Sn_In with added F near the a-HfO2/a-In2O3 interface, a-In2O3 side of interface 1, d = 3.0 Å by TASK (remark: one site in one model; shallow levels aren't counted) → stable defect charge at EF − EV = 0, with EV that of a-In2O3 2 e, stable charge q with the Fermi energy at the amorphous In2O3 conduction-band edge 0.00 e